Calculated properties

1. one CH₄ molecule on free-standing nanoporous graphene (one C6 ring removed, 6 edge atoms each passivated by one H): r²SCAN+rVV10 ΔZPE at the permeation transition state relative to the gas phase 0.171 eV
2. one NH3 molecule on free-standing monolayer h-BN with a triangular nine-atom hole (six B and three N) whose 9 rim atoms each carry one H: r²SCAN+rVV10 ΔZPE at the permeation transition state relative to the gas phase 0.054 eV